Computed values

[HSE06] 4H-silicon carbide, P(Si)–C(i) center, lowest-energy configuration for each charge state (remark: not checked against measurements): Ω_rel for q = -1 with EF at the valence-band maximum = 10.1 Å³, relaxation volume ΔV_rel of the -1 charge state, Fermi energy at the conduction band edge = 9.7 Å³, formation energy shift per percent of tensile biaxial (001) strain, q = -1, at EF = EV = -340 meV/%, lowest slope of formation energy vs. tensile strain among defect orientations, uniaxial stress along [100], charge -1, Fermi level at the valence band maximum = -234 meV/%, maximum strain derivative of the defect formation energy over orientations, uniaxial tension along [100], charge state -1, Fermi level at the VBM = 64 meV/%
[r²SCAN] tantalum mononitride (P-62m), one Ar atom captured by the Ta monovacancy, energetically preferred site on the tantalum sublattice, argon adjacent to 3 N and 1 Ta (remark: rough, from a coarse k-mesh): Ω_rel = 6.0 Å³